Relaxed structures from a DFT study of Ar on Au's site at the 1/2⟨110⟩ 60° dislocation in Au (Fm-3m)

They can include metastable forms and reference structures, such as a clean host or a free molecule. Learned potentials proposed many of the starting structures, and made any amorphous part.

The defect in the dipole's cell (ArAu629), relaxed in PBEsol with the first 429 atoms held:
630
Lattice="43.9403 0 -0.7218 1.2405 28.2963 0.7132 0 0 8.6613" pbc="T T T"
Au 36.045 0.956 -0.277
Au 20.598 1.246 -0.286
Au 27.482 3.318 -0.309
Au 32.586 3.256 -0.284
Au 22.343 3.484 -0.265
Au 42.462 10.467 -0.264
Au 44.093 12.923 -0.321
Au 37.706 3.279 -0.156
Au 29.203 5.614 -0.243
Au 34.266 5.583 -0.192
Au 24.117 5.735 -0.234
Au 30.933 7.942 -0.177
Au 25.957 8.037 -0.189
Au 40.888 8.031 -0.162
Au 37.557 10.347 -0.157
Au 39.202 12.779 -0.186
Au 40.848 15.215 -0.201
Au 42.473 17.647 -0.219
Au 41.219 1.049 -0.068
Au 39.33 5.637 -0.109
Au 35.922 7.942 -0.146
Au 42.842 3.41 -0.025
Au 3.418 10.666 0.269
Au 1.867 8.208 0.388
Au 1.799 15.387 0.369
Au 20.11 27.293 0.397
Au 40.818 26.998 0.543
Au 42.774 22.468 0.58
Au 0.494 5.775 0.713
Au 44.384 24.811 0.692
Au 2.457 1.239 0.805
Au 4.097 3.591 0.917
Au 7.662 1.351 1.085
Au 30.035 3.273 1.136
Au 18.012 1.334 1.193
Au 12.848 1.4 1.218
Au 35.143 3.259 1.212
Au 24.919 3.391 1.15
Au 19.751 3.582 1.217
Au 31.735 5.588 1.218
Au 26.666 5.664 1.198
Au 21.545 5.822 1.233
Au 5.761 5.899 1.224
Au 43.357 8.107 1.224
Au 40.011 10.398 1.245
Au 41.647 12.837 1.196
Au 43.294 15.285 1.17
Au 38.634 0.983 1.28
Au 9.334 3.659 1.262
Au 14.542 3.7 1.284
Au 36.798 5.597 1.295
Au 16.305 5.97 1.303
Au 33.429 7.931 1.283
Au 28.44 7.978 1.257
Au 38.409 7.977 1.301
Au 23.492 8.119 1.263
Au 18.646 8.322 1.307
Au 41.597 20.023 1.274
Au 43.805 1.14 1.448
Au 40.27 3.332 1.357
Au 41.872 5.698 1.374
Au 11.007 5.981 1.366
Au 9.122 8.33 1.445
Au 13.89 8.419 1.369
Au 20.42 10.669 1.357
Au 15.572 10.831 1.417
Au 10.721 10.801 1.496
Au 12.356 13.234 1.533
Au 17.24 13.196 1.471
Au 18.917 15.545 1.533
Au 4.005 22.616 1.545
Au 2.067 27.171 1.468
Au 5.866 10.718 1.619
Au 7.485 13.149 1.627
Au 9.132 15.587 1.625
Au 14.023 15.634 1.564
Au 10.79 18.008 1.618
Au 15.715 18.008 1.606
Au 7.477 20.34 1.625
Au 12.456 20.394 1.639
Au 9.081 22.722 1.625
Au 5.604 24.982 1.56
Au 7.237 27.334 1.633
Au 4.296 8.295 1.67
Au 4.246 15.476 1.737
Au 5.88 17.917 1.686
Au 2.531 20.204 1.712
Au 17.445 20.357 1.665
Au 14.144 22.739 1.703
Au 10.732 25.063 1.705
Au 0.971 10.565 1.813
Au 2.598 13.026 1.765
Au 0.98 17.745 1.847
Au 15.841 25.058 1.786
Au 12.407 27.382 1.825
Au 17.54 27.356 1.858
Au 41.772 24.726 1.986
Au 43.414 27.073 2.108
Au 1.488 3.501 2.22
Au 3.093 5.848 2.314
Au 5.052 1.319 2.366
Au 36.045 0.956 2.61
Au 20.598 1.246 2.601
Au 10.262 1.38 2.627
Au 27.482 3.318 2.578
Au 32.586 3.256 2.603
Au 22.343 3.484 2.622
Au 6.723 3.623 2.591
Au 29.203 5.614 2.644
Au 42.462 10.467 2.623
Au 44.093 12.923 2.566
Au 44.024 20.101 2.555
Au 15.429 1.388 2.66
Au 37.706 3.279 2.731
Au 11.938 3.695 2.737
Au 17.148 3.66 2.698
Au 34.266 5.583 2.695
Au 24.117 5.735 2.653
Au 18.942 5.908 2.709
Au 30.933 7.942 2.711
Au 35.922 7.942 2.741
Au 25.957 8.037 2.698
Au 40.888 8.031 2.725
Au 21.054 8.219 2.725
Au 37.557 10.347 2.73
Au 39.202 12.779 2.701
Au 40.848 15.215 2.687
Au 42.473 17.647 2.668
Au 41.219 1.049 2.819
Au 39.33 5.637 2.779
Au 8.383 5.939 2.796
Au 13.651 5.997 2.784
Au 11.514 8.386 2.846
Au 16.263 8.397 2.781
Au 22.843 10.556 2.78
Au 17.998 10.77 2.828
Au 42.842 3.41 2.863
Au 13.146 10.839 2.897
Au 19.678 13.114 2.891
Au 14.798 13.238 2.943
Au 1.439 22.538 2.922
Au 3.031 24.902 2.941
Au 6.713 8.3 2.967
Au 8.297 10.752 2.992
Au 9.92 13.196 3.019
Au 11.576 15.624 3.033
Au 16.472 15.608 2.99
Au 18.173 17.963 3.049
Au 6.548 22.679 3.028
Au 4.653 27.264 2.984
Au 5.044 13.1 3.134
Au 6.69 15.538 3.118
Au 8.333 17.971 3.086
Au 13.252 18.023 3.052
Au 4.998 20.283 3.091
Au 9.963 20.378 3.069
Au 14.952 20.387 3.098
Au 11.613 22.74 3.112
Au 8.168 25.039 3.072
Au 3.418 10.666 3.156
Au 3.428 17.845 3.199
Au 16.676 22.719 3.165
Au 18.393 25.019 3.232
Au 13.289 25.069 3.204
Au 9.827 27.364 3.191
Au 1.867 8.208 3.275
Au 1.799 15.387 3.256
Au 20.11 27.293 3.284
Au 14.975 27.384 3.3
Au 40.818 26.998 3.43
Au 42.774 22.468 3.467
Au 0.494 5.775 3.6
Au 44.384 24.811 3.579
Au 2.457 1.239 3.692
Au 4.097 3.591 3.804
Au 7.662 1.351 3.972
Au 30.035 3.273 4.023
Au 24.919 3.391 4.037
Au 18.012 1.334 4.08
Au 12.848 1.4 4.105
Au 35.143 3.259 4.099
Au 19.751 3.582 4.104
Au 9.334 3.659 4.149
Au 31.735 5.588 4.105
Au 26.666 5.664 4.085
Au 21.545 5.822 4.12
Au 5.761 5.899 4.111
Au 28.44 7.978 4.144
Au 43.357 8.107 4.111
Au 40.011 10.398 4.132
Au 41.647 12.837 4.083
Au 43.294 15.285 4.057
Au 38.634 0.983 4.167
Au 40.27 3.332 4.244
Au 14.542 3.7 4.171
Au 36.798 5.597 4.182
Au 16.305 5.97 4.191
Au 33.429 7.931 4.17
Au 38.409 7.977 4.188
Au 23.492 8.119 4.15
Au 18.646 8.322 4.194
Au 20.42 10.669 4.245
Au 41.597 20.023 4.161
Au 43.805 1.14 4.335
Au 41.872 5.698 4.261
Au 11.007 5.981 4.253
Au 9.122 8.33 4.332
Au 13.89 8.419 4.257
Au 15.572 10.831 4.304
Au 10.721 10.801 4.383
Au 12.356 13.234 4.42
Au 17.24 13.196 4.358
Au 18.917 15.545 4.42
Au 4.005 22.616 4.433
Au 5.604 24.982 4.447
Au 2.067 27.171 4.355
Au 5.866 10.718 4.506
Au 7.485 13.149 4.514
Au 9.132 15.587 4.512
Au 14.023 15.634 4.451
Au 10.79 18.008 4.505
Au 15.715 18.008 4.493
Au 7.477 20.34 4.512
Au 12.456 20.394 4.526
Au 9.081 22.722 4.512
Au 7.237 27.334 4.52
Au 4.296 8.295 4.557
Au 4.246 15.476 4.624
Au 5.88 17.917 4.573
Au 2.531 20.204 4.599
Au 17.445 20.357 4.552
Au 14.144 22.739 4.59
Au 10.732 25.063 4.592
Au 0.971 10.565 4.7
Au 2.598 13.026 4.652
Au 0.98 17.745 4.734
Au 15.841 25.058 4.673
Au 12.407 27.382 4.712
Au 17.54 27.356 4.746
Au 41.772 24.726 4.873
Au 43.414 27.073 4.996
Au 1.488 3.501 5.107
Au 3.093 5.848 5.201
Au 5.052 1.319 5.253
Au 44.024 20.101 5.442
Au 36.045 0.956 5.497
Au 20.598 1.246 5.488
Au 10.262 1.38 5.514
Au 15.429 1.388 5.547
Au 27.482 3.318 5.465
Au 32.586 3.256 5.49
Au 22.343 3.484 5.51
Au 6.723 3.623 5.478
Au 29.203 5.614 5.531
Au 24.117 5.735 5.54
Au 42.462 10.467 5.51
Au 44.093 12.923 5.453
Au 37.706 3.279 5.618
Au 11.938 3.695 5.624
Au 17.148 3.66 5.586
Au 34.266 5.583 5.582
Au 18.942 5.908 5.596
Au 30.933 7.942 5.598
Au 35.922 7.942 5.628
Au 25.957 8.037 5.586
Au 40.888 8.031 5.612
Au 21.054 8.219 5.612
Au 37.557 10.347 5.617
Au 39.202 12.779 5.588
Au 40.848 15.215 5.574
Au 42.473 17.647 5.555
Au 41.219 1.049 5.706
Au 39.33 5.637 5.666
Au 8.383 5.94 5.683
Au 13.651 5.997 5.671
Au 11.514 8.386 5.733
Au 16.263 8.397 5.668
Au 22.843 10.556 5.667
Au 17.998 10.77 5.715
Au 42.842 3.41 5.75
Au 13.145 10.839 5.784
Au 19.678 13.114 5.778
Au 14.798 13.238 5.83
Au 1.439 22.538 5.809
Au 3.031 24.902 5.828
Au 6.713 8.3 5.855
Au 8.297 10.752 5.879
Au 9.92 13.196 5.906
Au 11.576 15.624 5.92
Au 16.472 15.608 5.877
Au 13.252 18.023 5.939
Au 18.173 17.963 5.936
Au 6.548 22.679 5.916
Au 4.653 27.264 5.871
Au 3.418 10.666 6.043
Au 5.044 13.1 6.021
Au 6.69 15.538 6.005
Au 8.333 17.971 5.973
Au 4.998 20.283 5.978
Au 9.963 20.378 5.956
Au 14.952 20.387 5.985
Au 11.613 22.74 5.999
Au 8.168 25.039 5.959
Au 1.799 15.387 6.143
Au 3.428 17.845 6.086
Au 16.676 22.719 6.052
Au 18.393 25.019 6.119
Au 13.289 25.069 6.091
Au 9.827 27.364 6.078
Au 1.867 8.208 6.162
Au 20.11 27.293 6.171
Au 14.975 27.384 6.187
Au 40.818 26.998 6.317
Au 42.774 22.468 6.354
Au 0.494 5.775 6.487
Au 44.384 24.811 6.466
Au 2.457 1.239 6.579
Au 4.097 3.591 6.692
Au 7.662 1.351 6.859
Au 30.035 3.273 6.91
Au 24.919 3.391 6.925
Au 43.294 15.285 6.944
Au 18.012 1.334 6.968
Au 12.848 1.4 6.992
Au 35.143 3.259 6.987
Au 19.751 3.582 6.991
Au 9.334 3.659 7.037
Au 31.735 5.588 6.992
Au 26.666 5.664 6.973
Au 21.545 5.822 7.007
Au 5.761 5.899 6.998
Au 28.44 7.978 7.031
Au 23.492 8.119 7.038
Au 43.357 8.107 6.999
Au 40.011 10.398 7.019
Au 41.647 12.837 6.971
Au 41.597 20.023 7.048
Au 38.634 0.983 7.053
Au 40.27 3.332 7.131
Au 14.542 3.7 7.058
Au 36.798 5.597 7.069
Au 41.872 5.698 7.149
Au 11.007 5.981 7.14
Au 16.305 5.97 7.078
Au 33.429 7.931 7.057
Au 38.409 7.977 7.075
Au 18.646 8.322 7.081
Au 13.89 8.419 7.144
Au 20.42 10.669 7.131
Au 43.805 1.14 7.223
Au 9.122 8.33 7.219
Au 15.572 10.831 7.191
Au 17.24 13.196 7.245
Au 2.067 27.171 7.242
Au 10.721 10.801 7.27
Au 12.356 13.234 7.307
Au 18.917 15.545 7.307
Au 14.023 15.634 7.338
Au 4.005 22.616 7.32
Au 5.604 24.982 7.334
Au 4.296 8.295 7.444
Au 5.866 10.718 7.393
Au 7.485 13.149 7.402
Au 9.132 15.587 7.399
Au 10.79 18.008 7.392
Au 15.715 18.008 7.38
Au 7.477 20.34 7.399
Au 12.456 20.394 7.413
Au 17.445 20.357 7.439
Au 9.081 22.722 7.399
Au 7.237 27.334 7.407
Au 2.598 13.026 7.539
Au 4.246 15.476 7.511
Au 5.88 17.917 7.461
Au 2.531 20.204 7.486
Au 14.144 22.739 7.477
Au 10.732 25.063 7.479
Au 0.971 10.565 7.586
Au 0.98 17.745 7.621
Au 15.841 25.058 7.56
Au 12.407 27.382 7.599
Au 17.54 27.356 7.633
Au 41.772 24.726 7.76
Au 43.414 27.073 7.883
Au 1.488 3.502 7.994
Au 5.052 1.319 8.14
Au 3.093 5.848 8.088
Au 44.024 20.101 8.33
Au 10.262 1.38 8.401
Au 15.429 1.388 8.434
Au 6.723 3.623 8.365
Au 11.938 3.695 8.511
Au 17.148 3.66 8.472
Au 18.942 5.908 8.483
Au 21.054 8.219 8.499
Au 8.383 5.939 8.569
Au 13.651 5.997 8.558
Au 11.514 8.386 8.62
Au 16.263 8.397 8.555
Au 22.843 10.556 8.554
Au 17.998 10.77 8.602
Au 6.713 8.3 8.741
Au 13.146 10.839 8.671
Au 19.678 13.114 8.665
Au 14.798 13.238 8.717
Au 1.439 22.538 8.695
Au 3.031 24.902 8.715
Au 8.297 10.752 8.766
Au 9.92 13.196 8.793
Au 11.576 15.624 8.807
Au 16.472 15.608 8.764
Au 13.252 18.023 8.826
Au 18.173 17.963 8.823
Au 9.963 20.378 8.843
Au 6.548 22.679 8.802
Au 8.168 25.039 8.846
Au 4.653 27.264 8.757
Au 5.044 13.1 8.908
Au 6.69 15.538 8.892
Au 8.333 17.971 8.86
Au 4.998 20.283 8.865
Au 14.952 20.387 8.872
Au 11.613 22.74 8.886
Au 16.676 22.719 8.939
Au 3.428 17.845 8.973
Au 18.393 25.019 9.006
Au 13.289 25.069 8.977
Au 9.827 27.364 8.965
Au 14.975 27.384 9.074
Au 30.901 0.947 -0.382
Au 25.753 1.06 -0.354
Au 32.638 10.302 -0.128
Au 27.719 10.373 -0.128
Au 29.421 12.725 -0.07
Au 34.319 12.694 -0.107
Au 35.975 15.118 -0.093
Au 37.599 17.561 -0.069
Au 24.536 12.875 -0.039
Au 31.096 15.087 -0.023
Au 26.208 15.192 0.028
Au 32.728 17.498 0.027
Au 39.193 20.022 -0.041
Au 21.354 15.448 0.07
Au 27.89 17.54 0.093
Au 23.049 17.78 0.139
Au 34.41 19.931 0.066
Ar 29.632 20.084 0.145
Au 32.196 22.304 0.138
Au 37.483 22.378 0.103
Au 24.804 20.12 0.208
Au 19.92 20.303 0.226
Au 26.974 22.405 0.228
Au 33.958 24.627 0.171
Au 21.761 22.606 0.275
Au 28.701 24.716 0.251
Au 39.144 24.696 0.305
Au 23.527 24.855 0.309
Au 35.624 26.944 0.282
Au 30.443 26.956 0.261
Au 25.261 27.101 0.338
Au 33.472 0.945 1.092
Au 28.335 0.984 1.064
Au 23.175 1.146 1.123
Au 30.174 10.321 1.315
Au 35.101 10.311 1.307
Au 25.276 10.449 1.324
Au 36.762 12.73 1.303
Au 38.409 15.166 1.302
Au 40.027 17.597 1.311
Au 31.87 12.688 1.357
Au 26.979 12.787 1.391
Au 22.109 13.003 1.425
Au 28.655 15.129 1.45
Au 33.537 15.086 1.386
Au 35.17 17.51 1.421
Au 23.786 15.332 1.494
Au 30.328 17.462 1.521
Au 36.797 19.981 1.464
Au 34.853 22.334 1.544
Au 25.473 17.657 1.56
Au 20.617 17.883 1.597
Au 32.081 19.868 1.593
Au 31.369 24.659 1.627
Au 36.538 24.656 1.639
Au 27.16 19.995 1.67
Au 22.375 20.219 1.663
Au 40.106 22.423 1.663
Au 24.331 22.516 1.698
Au 29.563 22.517 1.74
Au 19.211 22.677 1.726
Au 26.108 24.764 1.72
Au 33.043 26.936 1.694
Au 27.843 27.033 1.741
Au 20.952 24.95 1.776
Au 38.209 26.968 1.82
Au 22.682 27.199 1.812
Au 30.905 0.947 2.505
Au 25.751 1.065 2.529
Au 32.639 10.297 2.756
Au 27.719 10.372 2.761
Au 29.419 12.719 2.82
Au 34.319 12.692 2.779
Au 24.543 12.891 2.849
Au 35.975 15.116 2.792
Au 37.598 17.559 2.817
Au 39.198 20.021 2.84
Au 31.103 15.051 2.879
Au 26.225 15.232 2.916
Au 32.754 17.455 2.919
Au 21.355 15.446 2.958
Au 27.915 17.593 2.968
Au 23.051 17.777 3.026
Au 34.449 19.922 2.973
Au 29.636 19.983 3.05
Au 32.197 22.326 3.015
Au 37.481 22.377 2.989
Au 24.775 20.119 3.121
Au 19.914 20.302 3.109
Au 26.925 22.441 3.107
Au 33.934 24.626 3.059
Au 30.453 26.956 3.147
Au 21.755 22.606 3.162
Au 39.145 24.696 3.192
Au 28.676 24.762 3.169
Au 23.523 24.858 3.194
Au 35.613 26.94 3.169
Au 25.257 27.105 3.225
Au 33.47 0.943 3.979
Au 28.338 0.984 3.95
Au 23.175 1.146 4.012
Au 30.174 10.32 4.204
Au 35.101 10.308 4.194
Au 25.275 10.453 4.21
Au 31.875 12.664 4.248
Au 36.762 12.728 4.19
Au 38.409 15.166 4.189
Au 40.028 17.598 4.197
Au 26.979 12.798 4.275
Au 22.11 13.002 4.311
Au 33.544 15.071 4.28
Au 28.656 15.157 4.335
Au 35.18 17.5 4.313
Au 23.79 15.333 4.379
Au 30.327 17.513 4.386
Au 25.488 17.668 4.447
Au 32.034 19.903 4.43
Au 36.827 19.98 4.353
Au 34.838 22.343 4.43
Au 20.616 17.88 4.484
Au 27.232 20.035 4.517
Au 29.525 22.404 4.539
Au 40.107 22.422 4.55
Au 31.327 24.638 4.522
Au 36.536 24.655 4.525
Au 22.346 20.217 4.554
Au 24.329 22.527 4.587
Au 19.208 22.676 4.614
Au 26.097 24.764 4.614
Au 33.033 26.927 4.583
Au 27.826 27.061 4.633
Au 20.952 24.95 4.663
Au 38.209 26.967 4.706
Au 22.683 27.199 4.7
Au 30.904 0.948 5.391
Au 25.751 1.062 5.424
Au 27.719 10.375 5.648
Au 32.639 10.294 5.65
Au 29.419 12.726 5.704
Au 34.32 12.689 5.669
Au 24.543 12.89 5.734
Au 31.101 15.067 5.739
Au 35.977 15.114 5.684
Au 37.601 17.559 5.708
Au 39.199 20.022 5.739
Au 26.224 15.231 5.799
Au 21.354 15.446 5.844
Au 32.753 17.468 5.792
Au 34.45 19.92 5.812
Au 27.911 17.593 5.875
Au 23.049 17.774 5.912
Au 29.642 19.966 5.907
Au 32.192 22.33 5.916
Au 37.481 22.376 5.875
Au 33.937 24.625 5.943
Au 24.774 20.115 5.959
Au 19.913 20.303 6.005
Au 26.933 22.437 6.022
Au 21.758 22.606 6.049
Au 28.675 24.768 6.002
Au 30.453 26.957 6.037
Au 39.145 24.695 6.079
Au 23.525 24.856 6.086
Au 35.616 26.939 6.054
Au 25.259 27.101 6.115
Au 28.335 0.984 6.837
Au 33.473 0.945 6.865
Au 23.175 1.144 6.898
Au 30.174 10.323 7.091
Au 35.102 10.31 7.083
Au 25.276 10.451 7.096
Au 31.87 12.689 7.134
Au 36.762 12.729 7.078
Au 38.41 15.166 7.077
Au 40.029 17.598 7.085
Au 26.978 12.793 7.16
Au 22.109 13.002 7.198
Au 28.654 15.139 7.22
Au 33.537 15.085 7.167
Au 35.171 17.51 7.204
Au 36.797 19.983 7.248
Au 23.785 15.327 7.265
Au 30.328 17.477 7.256
Au 25.468 17.649 7.336
Au 32.086 19.877 7.266
Au 34.853 22.333 7.314
Au 29.582 22.526 7.339
Au 20.616 17.884 7.372
Au 27.157 19.976 7.364
Au 22.375 20.22 7.442
Au 40.106 22.422 7.437
Au 31.376 24.664 7.42
Au 36.54 24.655 7.41
Au 24.335 22.515 7.474
Au 19.211 22.677 7.501
Au 26.111 24.759 7.509
Au 33.045 26.937 7.471
Au 27.843 27.033 7.527
Au 20.952 24.95 7.551
Au 38.211 26.967 7.593
Au 22.682 27.198 7.587
